Calculated properties

In4BiSb2Se (space group I-42m) was studied in r2SCAN+SOC, where its electronic density of states near the Fermi level (within about 0.4 eV) equals 0.286 states/eV per atom and its In4Sb3Se–In4Bi3Se mixing energy (I-42m endmembers as reference) equals -0.396 meV atom⁻¹.

Y2Co2SiGe (space group Imma, orthorhombic) was studied in r2SCAN, where its electronic density of states near the Fermi level (within about 0.4 eV) equals 0.729 states/eV per atom and its highest Γ-point phonon frequency of the simulation cell equals 362.9 1/cm.

Within mBEEF, NiPt2Ag3Bi6 (space group R-3, rhombohedral) is found to have an electronic density of states near the Fermi level (within about 0.4 eV) of 0.354 states/eV per atom.

Hf3ZrTi2Au3Cu3 (space group Cmm2) (+2.4% uniaxial strain along [001], other dimensions held) was studied in PBEsol, where its electronic density of states near the Fermi level (within about 0.4 eV) equals 0.556 states/eV per atom, its energy relative to the unstrained structure equals 6.117 meV atom⁻¹ and its uniaxial stress (tension positive) equals 4.680 GPa.

Zr6Zn2AlIn3 (space group I4mm) (on the lattice of Ti6Zn2AlIn3) was studied in LDA, where its electronic density of states near the Fermi level (within about 0.4 eV) equals 0.607 states/eV per atom.

MgRuO4 (space group Pnc2, orthorhombic) (-0.8% biaxial strain parallel to (001)) was studied in LDA, where its electronic density of states near the Fermi level (within about 0.4 eV) equals 0.591 states/eV per atom, its energy relative to the unstrained structure equals 1.226 meV atom⁻¹ and its average in-plane normal stress (+ tensile, − compressive) equals -2.009 GPa.

Within rev-vdW-DF2, Sr3CaRh6Zn2 (space group R3m, rhombohedral) is found to have an electronic density of states near the Fermi level (within about 0.4 eV) of 0.898 states/eV per atom.

Hf6Nb2VIn3 (space group Cmmm) was studied in PBEsol, where its electronic density of states near the Fermi level (within about 0.4 eV) equals 0.969 states/eV per atom, its spin polarisation near the Fermi level equals -10.55 %, its G_VRH equals 48.02 GPa, its Young's modulus (Voigt–Reuss–Hill average) equals 126.6 GPa, its VRH Poisson's ratio equals 0.319 and its polycrystalline longitudinal elastic wave velocity vl equals 3.967 km/s.

CTiV (space group P-3m1) (4 + 4 superlattice) was studied in HSE06, where its electronic density of states near the Fermi level (within about 0.4 eV) equals 0.456 states/eV per atom.

Gd3ZrO (space group P-4m2, tetragonal) (-1.5% strain applied along the [001] axis) was studied in HSE06, where its electronic density of states near the Fermi level (within about 0.4 eV) equals 0.662 states/eV per atom, its largest local magnetic moment (spin contribution) equals 7.152 μ_B, its energy relative to the unstrained structure equals 1.456 meV atom⁻¹ and its uniaxial stress (tension positive) equals -1.338 GPa.

Within r2SCAN, La2Sn3SiSb2 (space group Fmmm, orthorhombic) (remark: doubtful) is found to have an electronic density of states near the Fermi level (within about 0.4 eV) of 0.572 states/eV per atom.

L10 MnPd (space group P4/mmm, tetragonal) (-1.5% strain applied along the [110] axis) was studied in SCAN, where its electronic density of states near the Fermi level (within about 0.4 eV) equals 0.421 states/eV per atom and its largest local magnetic moment (spin contribution) equals 4.175 μ_B. Measurements on unstrained MnPd (CuAuI type, P4/mmm) find an ordered moment of 4.4 μB (for Mn, 298 K, neutron diffraction).

Ti5S2Se6Te2 (space group P3m1, trigonal) was studied in r2SCAN+SOC, where its electronic density of states near the Fermi level (within about 0.4 eV) equals 0.380 states/eV per atom.

Within rev-vdW-DF2, MnFeCo2Ni8 (space group Fmm2, orthorhombic) is found to have an electronic density of states near the Fermi level (within about 0.4 eV) of 1.309 states/eV per atom, a spin polarisation near the Fermi level of -40.41 % and a largest local magnetic moment (spin contribution) of 2.945 μ_B.

Ge5Sb3 (space group Pm-3m) was studied in HSEsol, where its electronic density of states near the Fermi level (within about 0.4 eV) equals 0.472 states/eV per atom and its highest Γ-point phonon frequency of the simulation cell equals 152.9 1/cm.

La2MnCoSi6 (space group Amm2, orthorhombic) was studied in HSE06, where its electronic density of states near the Fermi level (within about 0.4 eV) equals 0.295 states/eV per atom, its G_VRH equals 73.60 GPa, its Young's modulus (Voigt–Reuss–Hill average) equals 183.0 GPa, its highest Γ-point phonon frequency of the simulation cell equals 408.3 1/cm, its LaMnSi3–LaCoSi3 mixing energy (I4mm endmembers as reference) equals -7.678 meV atom⁻¹ and its VRH Poisson's ratio equals 0.243.

HfNb2V3N6 (space group P312, trigonal) was studied in HSE06 (remark: doubtful), where its electronic density of states near the Fermi level (within about 0.4 eV) equals 0.147 states/eV per atom, its spin polarisation near the Fermi level equals -70.06 % and its largest local magnetic moment (spin contribution) equals 1.741 μ_B.

Within optPBE-vdW, ScAgGa (space group Cmcm, orthorhombic) is found to have an electronic density of states near the Fermi level (within about 0.4 eV) of 0.720 states/eV per atom.

Within r2SCAN, BaPtNi (space group Imma, orthorhombic) is found to have an electronic density of states near the Fermi level (within about 0.4 eV) of 0.525 states/eV per atom and a highest Γ-point phonon frequency of the simulation cell of 158.7 1/cm.

CaYIr3Rh (space group R3m) was studied in PBEsol, where its electronic density of states near the Fermi level (within about 0.4 eV) equals 0.772 states/eV per atom, its G_VRH equals 75.46 GPa, its Young's modulus (Voigt–Reuss–Hill average) equals 200.1 GPa, its highest Γ-point phonon frequency of the simulation cell equals 242.0 1/cm, its CaYIr4–CaYRh4 mixing energy (F-43m endmembers as reference) equals -8.215 meV atom⁻¹ and its VRH Poisson's ratio equals 0.326.

VW2MoSi8 (space group Cmmm) was studied in optB86b-vdW, where its electronic density of states near the Fermi level (within about 0.4 eV) equals 0.254 states/eV per atom.

Within LDA, WGe5C6 (space group C222, orthorhombic) is found to have an electronic density of states near the Fermi level (within about 0.4 eV) of 0.321 states/eV per atom.

Within OFR2, platinum monoboride (space group C2/m, monoclinic) is found to have an electronic density of states near the Fermi level (within about 0.4 eV) of 0.283 states/eV per atom.

Within rev-vdW-DF2, Sc3Zr3Ru3CuPt2 (space group Imm2, orthorhombic) is found to have an electronic density of states near the Fermi level (within about 0.4 eV) of 0.604 states/eV per atom.